Calculations on the reaction Si-H* + InMe3 → Si-InMe2* + CH4 (ligand exchange on a hydrogen-ended surface) on Si(111) with a monolayer of hydrogen (one H bound to each top Si) (A_cell = 1.15 nm²) with HSE06-D3(BJ)//r²SCAN+rVV10 with a CCSD(T) cluster correction (remark: not checked against measurements) yield a pre-reaction adsorption energy (negative = energetically favorable) of -0.51 eV, a final-state energy with the by-product desorbed, referenced to the isolated reactants of -1.28 eV, a reaction energy from isolated reactants to adsorbed products (before desorption) of -1.46 eV and a gaseous product desorption energy of 0.17 eV.
Calculations on the reaction Ge2H6(g) → GeH3* + GeH3* (dissociative adsorption) at the two atoms of one dimer (bare Ge and bare Ge) on otherwise Cl-terminated Ge(001)-(2×1) (in-plane supercell area 2.56 nm²) with rev-vdW-DF2//r²SCAN+rVV10 (remark: not checked against measurements) yield a ΔE_ads before reaction (negative if bound) of -0.77 eV and an energy of reaction, from isolated reactants to product of -1.81 eV.
With HSE06-D3(BJ)//r²SCAN+rVV10 with a CCSD(T) cluster correction, we obtain for the etch step (*O)Si(CH3)3 + HCl(g) → *OH + SiCl(CH3)3(g) (HCl breaking the last Si-O back bond) on α-cristobalite SiO2(101) at a single-silanol coverage of 4.9 groups/nm² (A_cell = 1.63 nm²) (remark: not checked against measurements) an energy of adsorption before reaction (negative = favourable) of -0.17 eV, a ΣE(isolated products) − ΣE(isolated reactants) of 0.41 eV, a reaction energy from separated reactants to adsorbed products of -0.13 eV and a desorption energy of the gas-phase product of 0.54 eV.
With HSE06-D3(BJ)//r²SCAN+rVV10 with a ωB97M-V cluster correction, we obtain for the etch step (*Si)2(*SiH)GeH + Cl2(g) → (*Si)2GeHCl + *SiHCl (Cl2 breaking the Ge-Si dimer bond) on Si0.5Ge0.5(100)-(2×1), with one H on each dimer atom (at a site where one Ge atom starts bonded to H at 1.54, Si at 2.40, Si at 2.41, Si at 2.44 Å, 1.22 nm² cell) (remark: not checked against measurements; one random arrangement of the alloy) an adsorption energy of the reactant in the initial state, negative when bound of -0.18 eV and a reaction energy referenced to the separated reactants of -3.28 eV.
Calculations on the etch step *HfF + HF(g) → *HfF-F + H (on 1 O) (HF splitting its H-F bond; once the site has reacted with 1 HF) on bare monoclinic HfO2(001) (1.06 nm² cell) with RPBE//r²SCAN+rVV10 (remark: not checked against measurements; the surface is metastable, as it has a lower form) yield an adsorption energy of the reactant in the initial state, negative when bound of -0.18 eV and a reaction energy referenced to the separated reactants of -1.70 eV.
Calculations on the reaction SiH4(g) + H* → SiH3* + H2(g) (exchange with a surface group; the molecule's Si atom gives one of its own H atoms to the leaving group, and takes the surface's) at a surface Si atom on 4H-SiC (0001) surface with all dangling bonds capped by H (in-plane supercell area 0.98 nm²) with rev-vdW-DF2//r²SCAN+rVV10 (remark: not checked against measurements) yield a ΔE_ads before reaction (negative if bound) of -0.14 eV, an energy change on going from the separated reactants to the separated products of 1.69 eV, a reaction energy from separated reactants to adsorbed products, before desorption of 1.64 eV and a product desorption energy of 0.04 eV.